{"compound": "CsBe2ScAl6V2O18", "space_group": "R-3m", "method": "DFT (r2SCAN)", "shear modulus [GPa]": 39, "Young's modulus [GPa]": 96}